Calculated properties

Within hybrid DFT (HSE06), an Ag interstitial defect in alpha-quartz SiO2 (charge 0, spin 1/2, about C2 symmetry, nucleus: O with 2 Si at 1.61 to 1.71 Å, 2.58 Å from the atom with the most spin, mean of 2 alike) (remark: this charge is never the stable one) is found to have a site-projected net spin of p character (PAW sphere) of 0.104 electrons.